Within PET-OMat-S (machine-learned potential), ZrMgN2 in R-3m is found to have an E_f of -1.44 eV atom⁻¹.

Within GGA-PBEsol, Fe4WHf in P63mc (remark: doubtful) is found to have an E_f of -0.17 eV atom⁻¹.

Within LDA, a 2D sheet of ZrHf2Se3Te3 in Cm (1-layer) (remark: doubtful: it includes the strain energy of another functional's geometry) is found to have an E_f of -1.01 eV atom⁻¹.

Ni2PtIrSi4 in Pm was studied in GGA-PBE (remark: doubtful: it includes the strain energy of another functional's geometry), where its E_f equals -0.57 eV atom⁻¹.

bismuth manganite in R3c was studied in GGA-PBEsol, where its E_f equals -1.47 eV atom⁻¹.

Within PBE+D3(BJ), SnPb3O4 in Pm is found to have an E_f of -1.18 eV atom⁻¹.

Pb2GeSiO8 in Pmmm was studied in GGA-PBEsol, where its E_f equals -1.31 eV atom⁻¹.

InGa2Al2As2P3 in Cm was studied in PBE+D3 (remark: doubtful: it includes the strain energy of another functional's geometry), where its E_f equals -0.43 eV atom⁻¹.

TiHfN in Cmmm was studied in PET-OMAD-S (machine-learned potential), where its E_f equals -1.43 eV atom⁻¹.

Within r²SCAN, GeSiO4 in C2221 is found to have an E_f of -2.37 eV atom⁻¹.

Within LDA, GaInSe2 in P-3m1 (remark: doubtful: it includes the strain energy of another functional's geometry) is found to have an E_f of -0.47 eV atom⁻¹.

Within MACE-MPA-0 (machine-learned potential), TiGeO4 in Pmn21 is found to have an E_f of -2.48 eV atom⁻¹.

Li4AgNa3S4 in P-43m was studied in GGA-PBE, where its E_f equals -1.03 eV atom⁻¹.

As measured, As2S3 (amorphous) has a formation enthalpy of -66.9 kJ/mol (298.15 K). arsenic(III) sulfide in C2/m was studied in PBE+D3(BJ), where its E_f equals -0.20 eV atom⁻¹.

Within PET-OMAD-S (machine-learned potential), RuSbS in P21/c is found to have an E_f of -0.53 eV atom⁻¹.

Within vdW-DF-C09, SrCaSn in Pnma is found to have an E_f of -0.81 eV atom⁻¹.